DFT results

WC (tungsten monocarbide) [P-6m2], P hopping between interstitial positions, at rest P takes a site of C and pushes that atom out / r2SCAN+rVV10 on rescaled r2SCAN geometries (remark: not checked against measurements; the small cell strains the interstitial, raising its energy; the small cell strains the saddle, raising its energy; one hop wasn't confirmed by a DFT saddle, so a barrier may be higher) / migration barrier for diffusion in three dimensions (without zero-point energy): 4.48 eV / migration barrier for diffusion in three dimensions (with zero-point energy from r2SCAN): 4.48 eV